Simulation summary

We ran GGA-PBEsol on anatase TiO2 with 1 Be for Ti and 1 interstitial Be in 16 formula units (lowest arrangement found, stress-free, space group P1, the ideal anatase cell's axes a ≤ b) (remark: the same calculation in r2SCAN+rVV10 missed its lab check; the cell is polar, so this may be a frozen ferroelectric's response) and found that its soft-mode frequency along a is 244 cm-1, its soft-mode frequency along b is 228 cm-1, its soft-mode frequency along c is 326 cm-1, its soft-mode share of the ionic permittivity along a is 0.11, its soft-mode share of the ionic permittivity along b is 0.23 and its soft-mode share of the ionic permittivity along c is 0.14.

We ran r2SCAN+rVV10 on rutile TiO2 with 1 Bi_Ti and 1 H_i per 8-f.u. cell (energetically most favorable arrangement found, stress-free (P1), referred to the ideal rutile cell with a ≤ b) (remark: this method missed its lab check; the cell is polar, so this may be a frozen ferroelectric's response; undoped rutile TiO2 comes out much too soft) and found that its soft-mode frequency along a is 193 cm-1, its soft-mode frequency along b is 193 cm-1, its soft-mode frequency along c is 108 cm-1, its soft-mode share of the ionic permittivity along a is 0.13, its soft-mode share of the ionic permittivity along b is 0.16 and its soft-mode share of the ionic permittivity along c is 0.20.

When the anatase phase of TiO2 ((101)-oriented film under +3% biaxial strain, space group C2/m, axes of the ideal anatase cell) is calculated with DFT-LDA (remark: the same calculation in r2SCAN+rVV10 missed its lab check; r2SCAN+rVV10 missed a lab check of how strain shifts anatase's soft mode), the soft-mode frequency along a is 282 cm-1, the soft-mode frequency along b is 161 cm-1, the soft-mode frequency along c is 329 cm-1, the soft-mode share of the ionic permittivity along a is 0.65, the soft-mode share of the ionic permittivity along b is 0.95 and the soft-mode share of the ionic permittivity along c is 0.96.

We ran r2SCAN+rVV10 on a rutile TiO2 supercell (8 formula units) containing 1 oxygen vacancy and 2 Al substituting for Ti (most stable configuration found, (110)-oriented film coherently strained on MoO2, P1 symmetry, ideal rutile axes with a ≤ b) (remark: this method missed its lab check; the cell is polar, so this may be a frozen ferroelectric's response; r2SCAN+rVV10 missed a lab check of how strain shifts anatase's soft mode; undoped rutile TiO2 comes out much too soft) and found that its soft-mode frequency along a is 88 cm-1, its soft-mode frequency along b is 88 cm-1, its soft-mode frequency along c is 139 cm-1, its soft-mode share of the ionic permittivity along a is 0.48, its soft-mode share of the ionic permittivity along b is 0.48 and its soft-mode share of the ionic permittivity along c is 0.16.

We ran GGA-PBEsol on Zr-substituted perovskite SrTiO3 (5 Zr on Ti sites per 8 formula units) (single stress-free SQS cell, P1, axes apc ≤ bpc ≤ cpc) (remark: the same calculation in r2SCAN+rVV10 missed its lab check; the cell is polar, so this may be a frozen ferroelectric's response; omits the quantum motion that keeps real SrTiO3 non-polar) and found that its soft-mode frequency along a is 116 cm-1, its soft-mode frequency along b is 53 cm-1, its soft-mode frequency along c is 53 cm-1, its soft-mode share of the ionic permittivity along a is 0.09, its soft-mode share of the ionic permittivity along b is 0.10 and its soft-mode share of the ionic permittivity along c is 0.12.

When rutile TiO2 with 1 Sr for Ti and 2 interstitial H in 16 formula units (lowest arrangement found, stress-free, space group P1, the ideal rutile cell's axes a ≤ b) is calculated with r2SCAN+rVV10 (remark: this method missed its lab check; the rutile cell can't hold a distortion that may lower it; undoped rutile TiO2 comes out much too soft), the soft-mode frequency along a is 73 cm-1, the soft-mode frequency along b is 112 cm-1, the soft-mode frequency along c is 79 cm-1, the soft-mode share of the ionic permittivity along a is 0.16, the soft-mode share of the ionic permittivity along b is 0.08 and the soft-mode share of the ionic permittivity along c is 0.18.

When SrTiO3 with the perovskite structure ((111) film clamped to the lattice of SrVO3, space group P-1, pseudocubic axes a ≤ b ≤ c) is calculated with GGA-PBEsol (remark: the same calculation in r2SCAN+rVV10 missed its lab check; r2SCAN+rVV10 missed a lab check of how strain shifts anatase's soft mode; omits the quantum motion that keeps real SrTiO3 non-polar), the soft-mode frequency along a is 56 cm-1, the soft-mode frequency along b is 56 cm-1, the soft-mode frequency along c is 56 cm-1, the soft-mode share of the ionic permittivity along a is 0.76, the soft-mode share of the ionic permittivity along b is 0.63 and the soft-mode share of the ionic permittivity along c is 0.23.

When a rutile TiO2 supercell (8 formula units) containing 1 oxygen vacancy and 2 Al substituting for Ti (lowest-energy configuration found, (110) film under +2% biaxial strain, space group Cm, ideal rutile axes with a ≤ b) is calculated with r2SCAN+rVV10 (remark: this method missed its lab check; the cell is polar, so this may be a frozen ferroelectric's response; r2SCAN+rVV10 missed a lab check of how strain shifts anatase's soft mode; undoped rutile TiO2 comes out much too soft), the soft-mode frequency along a is 131 cm-1, the soft-mode frequency along b is 131 cm-1, the soft-mode frequency along c is 129 cm-1, the soft-mode share of the ionic permittivity along a is 0.12, the soft-mode share of the ionic permittivity along b is 0.12 and the soft-mode share of the ionic permittivity along c is 0.15.

We ran GGA-PBEsol on rutile TiO2 with 1 Ti replaced by Si in a supercell of 8 formula units (-2% biaxially strained (001) layer, C2/m symmetry, axes in the ideal rutile setting, a ≤ b) (remark: the same calculation in r2SCAN+rVV10 missed its lab check; r2SCAN+rVV10 missed a lab check of how strain shifts anatase's soft mode; undoped rutile TiO2 comes out much too soft) and found that its soft-mode frequency along a is 68 cm-1, its soft-mode frequency along b is 68 cm-1, its soft-mode frequency along c is 119 cm-1, its soft-mode share of the ionic permittivity along a is 0.12, its soft-mode share of the ionic permittivity along b is 0.12 and its soft-mode share of the ionic permittivity along c is 0.27.

We ran GGA-PBEsol on perovskite NaNbO3 (stress-free, space group R3c, pseudocubic axes a ≤ b ≤ c) (remark: the same calculation in r2SCAN+rVV10 missed its lab check; functionals give different space groups; the cell is polar, so this may be a frozen ferroelectric's response) and found that its soft-mode frequency along a is 82 cm-1, its soft-mode frequency along b is 82 cm-1, its soft-mode frequency along c is 82 cm-1, its soft-mode share of the ionic permittivity along a is 0.32, its soft-mode share of the ionic permittivity along b is 0.24 and its soft-mode share of the ionic permittivity along c is 0.24.

When perovskite SrTiO3 with 1 Y for Sr and 1 Al for Ti in 8 formula units (one quasi-random cell, stress-free, space group P1, pseudocubic axes a ≤ b ≤ c) is calculated with DFT-LDA (remark: the same calculation in r2SCAN+rVV10 missed its lab check; the cell is polar, so this may be a frozen ferroelectric's response; omits the quantum motion that keeps real SrTiO3 non-polar), the soft-mode frequency along a is 86 cm-1, the soft-mode frequency along b is 82 cm-1, the soft-mode frequency along c is 86 cm-1, the soft-mode share of the ionic permittivity along a is 0.18, the soft-mode share of the ionic permittivity along b is 0.17 and the soft-mode share of the ionic permittivity along c is 0.12.

We ran GGA-PBEsol on an anatase TiO2 supercell of 8 formula units with 2 Al substituting for Ti and 2 Cl for O (most stable ordering identified (P-1), optimized at zero stress, undistorted anatase axes labeled so that a ≤ b) (remark: the same calculation in r2SCAN+rVV10 missed its lab check) and found that its soft-mode frequency along a is 234 cm-1, its soft-mode frequency along b is 268 cm-1, its soft-mode frequency along c is 324 cm-1, its soft-mode share of the ionic permittivity along a is 0.12, its soft-mode share of the ionic permittivity along b is 0.41 and its soft-mode share of the ionic permittivity along c is 0.11.

When CaHfO3 with the perovskite structure ((111) layer biaxially strained by -2%, P21/c space group, pseudocubic axes a, b, c sorted from shortest to longest) is calculated with r2SCAN+rVV10 (remark: this method missed its lab check; r2SCAN+rVV10 missed a lab check of how strain shifts anatase's soft mode), the soft-mode frequency along a is 92 cm-1, the soft-mode frequency along b is 202 cm-1, the soft-mode frequency along c is 202 cm-1, the soft-mode share of the ionic permittivity along a is 0.18, the soft-mode share of the ionic permittivity along b is 0.16 and the soft-mode share of the ionic permittivity along c is 0.16.

We ran DFT-LDA on perovskite SrTiO3 with 1 Sc for Ti and 1 Nb for Ti in 4 formula units (lowest arrangement found, stress-free, space group P1, pseudocubic axes a ≤ b ≤ c) (remark: the same calculation in r2SCAN+rVV10 missed its lab check; functionals disagree on how polar it is; the cell is polar, so this may be a frozen ferroelectric's response; omits the quantum motion that keeps real SrTiO3 non-polar) and found that its soft-mode frequency along a is 63 cm-1, its soft-mode frequency along b is 31 cm-1, its soft-mode frequency along c is 104 cm-1, its soft-mode share of the ionic permittivity along a is 0.83, its soft-mode share of the ionic permittivity along b is 0.24 and its soft-mode share of the ionic permittivity along c is 0.26.

We ran r2SCAN+rVV10 on rutile-phase TiO2 (C2/c phase, (111) film at 25% of the coherency strain on MoO2, ideal rutile frame with a ≤ b) (remark: this method missed its lab check; r2SCAN+rVV10 missed a lab check of how strain shifts anatase's soft mode; undoped rutile TiO2 comes out much too soft) and found that its soft-mode frequency along a is 95 cm-1, its soft-mode frequency along b is 95 cm-1, its soft-mode frequency along c is 83 cm-1, its soft-mode share of the ionic permittivity along a is 0.25, its soft-mode share of the ionic permittivity along b is 0.25 and its soft-mode share of the ionic permittivity along c is 0.33.

We ran r2SCAN+rVV10 on a rutile TiO2 supercell (16 formula units) containing 1 oxygen vacancy and 2 Al substituting for Ti (lowest-energy configuration found, (110) film strained 50% of the way to the SnO2 lattice, space group Cm, ideal rutile axes with a ≤ b) (remark: this method missed its lab check; the rutile cell can't hold a distortion that may lower it; for one orientation of the dopants; the cell is polar, so this may be a frozen ferroelectric's response; r2SCAN+rVV10 missed a lab check of how strain shifts anatase's soft mode; undoped rutile TiO2 comes out much too soft) and found that its soft-mode frequency along a is 58 cm-1, its soft-mode frequency along b is 58 cm-1, its soft-mode frequency along c is 95 cm-1, its soft-mode share of the ionic permittivity along a is 0.40, its soft-mode share of the ionic permittivity along b is 0.40 and its soft-mode share of the ionic permittivity along c is 0.57.